DFT results

We ran LDA on ZrIrHg (Cmcm) and found that its net magnetization is 0.0 μB per atom.

We ran r²SCAN+rVV10 on Lu3Pd4 (I4/mmm) and found that its average volume per atom is 19 Å3/atom.

When Tl2TiF6 (R-3m) (face: (0 0 1), rich: Tl) is calculated with r2SCAN, the surface energy of the most stable (001) termination in the Tl-rich limit is 0.10 J/m^2.

When Be2SnSiAs4 (I-4) is calculated with DD-r²SCANH with spin-orbit coupling, the offset of the lowest direct gap above the band gap computed with DD-r²SCANH is 0.44 eV.

We ran r²SCAN+rVV10 on the (100) LaReB4 surface (Pbam) and found that its electron work function is 3.8 eV.

When Ti3B5O (P-3m1) is calculated with r2SCAN (remark: the magnetic order is undecided), the maximum local magnetic moment is 0.06 Bohr magnetons, the volume magnetization μ0M is 0.03 T, the absolute DOS spin polarization at EF is 19 % and the magnetic energy difference ΔE = E_other − EFM (lowest-energy other order) is 1 meV per magnetic atom.

When CsTaWN4 (P63) is calculated with HSE06, the calculated band gap Eg is 2.6 eV.

When magnesium telluride (MgTe) (P-3m1) is calculated with G0W0@r²SCAN (with r²SCAN's spin-orbit coupling added), the calculated smallest direct gap from G0W0 with spin-orbit coupling is 3.46 eV and the calculated ΔEg (direct minus fundamental, SOC-corrected G0W0) is 0.00 eV.